| crystal | space group | system | functional | result |
|---|---|---|---|---|
| C9H3I2NO2S | C2/c | - | r2SCAN+D3(BJ) | mass per unit volume 2.724 g/cc; nearest-neighbor distance averaged over all atoms 1.364 Å; lattice parameter a 19.17 Å; lattice parameter b 6.190 Å; cell length c 19.48 Å; ∠(a, c) of the conventional cell 110.9 deg |
| Ce1 O1 P1 Pt1 | P4/nmm | external pressure of 8 GPa | r2SCAN | ΔV/V$_0$ -6.834 % |
| Ag1 La1 N1 Zr1 | Cmcm | - | PBEsol | E$_{form}$ -1.04 eV/atom |
| FePdS2 | P-6m2 | at 8 GPa | LDA | atomic volume 13.5 Å3/atom |
| Ba3 Bi4 In2 | C2/m | uniaxial strain ∥ [001]: +1.5% | r2SCAN | distance from indium to the furthest atom in its first coordination sphere 3.096 Å; mean strain normal to the load axis -0.454 % |
| Mg4 Sn3 | Immm | external pressure of 0.5 GPa | HSE06 | atomic volume 23.2 Å3/atom |
| RuCoCuAl | P4mm | - | r2SCAN | net magnetization 0.54 μB/atom |
| C3 Ge2 Pb1 Si4 | Imm2 | - | LDA | E$_{form}$ 0.27 eV/atom |
| tetragonal TiRh | - | uniaxial strain ∥ [001]: -3% | PET-MAD-S 1.6 (machine-learned potential) | elastic strain energy 1.949 meV atom⁻¹; σ$_{uniaxial}$ (tensile > 0) -0.996 GPa |
| Cr1 Mn3 Re2 | R$\bar{3}$m | - | HSE06 | atomic volume 11.6 Å3/atom |
| Au1 Sb2 Te4 | P3m1 | - | r2SCAN+rVV10 | atomic volume 31.3 Å3/atom |
| CrSi | P21/c | -3% uniaxial strain along [100] | r2SCAN | DOS within ~0.2 eV of E$_F$ 0.564 states/eV per atom; elastic strain energy 12.89 meV atom⁻¹; σ$_{uniaxial}$ (tensile > 0) -11.93 GPa |